Compound	Space group	System	Theory	Remark	Surface energy [J/m²]
AuBaGe	P-6m2	(11-20) surface, 11.1 Å thick film	DFT-HSE06	doubtful: it includes the strain energy of another functional's geometry	0.70
GeV5	Cmmm	(100) surface, 10.3 Å thick film	DFT-HSE06	doubtful: it includes the strain energy of another functional's geometry	2.70
PtTa5	Cmmm	(100) surface, 10.0 Å thick film	EAM (force field)	-	2.30
MgGa3	Pm-3m	(111) surface, 4.8 Å film	DFT-r2SCAN	-	0.55
BeCuGaSe3	Cm	(010) surface, 7.7 Å thick film	DFT-r2SCAN	-	0.41
Fe3Ni	R-3m	(0001) surface, 6.5 Å thick film	DFT-PBEsol	-	2.94
Au2CuMg3Y3	P-62m	(10-10) surface, 13.0 Å thick film	PET-OMAD-S (machine-learned potential)	-	1.17
tristrontium dibismuthide	R-3c	(10-11) surface, 10.4 Å thick film	DFT-HSE06	-	0.49